Simulation summary

We ran DFT (r2SCAN) on V_O near the a-Y2O3/a-SiO2 interface (at a depth of 4.3 Å in amorphous SiO2 from interface 1, 2-fold coordinated by Si, E_F = E_VBM of a-Y2O3, relative to molecular O2) (remark: one site in one model; not converged with the cell's size; not checked against measurements) and found that its E_form(q = +2) is 3.78 eV. We ran optB88-vdW//rev-vdW-DF2 on PtO(cod) adsorbed on Pt(111) (cod: 1,5-cyclooctadiene) (remark: the same calculation in rev-vdW-DF2 missed its lab check) and found that its reaction energy to form it from solid platinum and gaseous CH4, H2O and H2 is 7.47 eV.